DFT results

## gaseous Ti(tBu)(OMe)3⁻, doublet, anion of: (tert-butyl)trimethoxotitanium
ωB97X-D3(BJ) results
Ti–C distance (center to ligand): 2.192 angstrom
shortest center-to-ligand Ti-O distance: 1.903 angstrom
longest center-to-ligand Ti–O distance: 1.926 angstrom
smallest C–Ti–O bond angle: 104 deg
widest angle at titanium between Ti–C and Ti–O bonds: 110 deg
smallest O–Ti–O bond angle: 107 deg

## gas-phase reaction Ti(CH3)Cl3 + N2H4 → Ti(NH2NH)Cl3 + CH4
ωB97X-D3(BJ) results
length of the reacting Ti–C bond in the first reactant: 2.01 angstrom
Mayer bond index for the Ti-C bond that reacts in the first reactant: 1.20
Hirshfeld charge of Ti in the first reactant: 0.45 e
reacting H-N bond distance in reactant 2: 1.02 angstrom
Mayer bond index for the H-N bond that reacts in the second reactant: 0.99